interstitial N in a TiN(001)/m-HfO$_{2}$(010)/TiN(001) stack, separation of 2.1 Å from the electrode's top atomic plane facing interface 1, areal concentration 9.4×10¹³ cm⁻² / LAK (remark: one site in one model; the defect moves or rebonds away from this site; includes a wider rearrangement of the stack; not checked against measurements) / formation energy with E$_{F}$ at the electrode Fermi level, relative to N$_{2}$ molecules -3.53 eV
interstitial hydrogen in an orthorhombic-phase Hf$_{0.5}$Zr$_{0.5}$O$_{2}$ stack with (001)-oriented tungsten top and bottom electrodes, separation of 1.4 Å from the electrode's top atomic plane facing interface 1, areal concentration 7.5×10¹³ cm⁻² / DFT-r2SCAN (remark: one site in one model; not checked against measurements) / formation energy with E$_{F}$ at the electrode Fermi level, relative to H$_{2}$ molecules -0.73 eV
interstitial O in a stack of monoclinic HfO2(010) between W(110) electrodes, 2.5 Å inside the electrode from interface 1, 9.4×10¹³ per cm² / LAK (remark: one site in one model; not checked against measurements) / formation energy with E$_{F}$ at the electrode Fermi level, relative to O$_{2}$ molecules 0.80 eV
Al_Ti in the TiN(001)/m-ZrO$_{2}$(010)/TiN(001) stack, at interface 1, in the electrode monolayer next to the oxide, with 5 N–defect and 1 O–defect bonds, 9.2×10¹³ cm⁻² / DFT-PBEsol (remark: one site in one model; not checked against measurements) / formation energy at the electrode's Fermi level, against fcc Al and hcp Ti 1.60 eV